lead silicide (PbSi5) (C2/m), +1% biaxial strain in the (010) plane by PET-OMat-S (machine-learned potential) -> volume 24 Å³ per atom
AgInBi2 (P-6m2) by MACE-MPA-0 (machine-learned potential) -> bulk modulus 44 GPa
Tl2BiSbS4 (C2/m), +3% shear strain between [100] and [010] by PET-OMAD-S (machine-learned potential) -> energy relative to the unstrained cell 2.509 meV/atom, shear stress 1.044 GPa
NiZnSn8 (C222), +0.75% biaxial strain in the (100) plane by DFT-r2SCAN -> density of states within about 0.2 eV of the Fermi level 0.456 states/eV per atom
GeBi4Te7 (P-3m1) by GFN1-xTB (tight binding) -> lowest optical phonon at the zone centre (negative if imaginary) -152.4 cm⁻¹
ScMn4Al8 intermetallic (I4/mmm), +1.5% uniaxial strain along [100] by WC -> theoretical band gap 0.0 eV
GeCO4 (Cc) by SevenNet-l3i5 (machine-learned potential) -> formation energy -1.2 eV per atom
CdSnSTe (Amm2) by rev-vdW-DF2 -> density of states within about 0.2 eV of the Fermi level 0.204 states/eV per atom, mean Fermi velocity 4.658 10⁵ m/s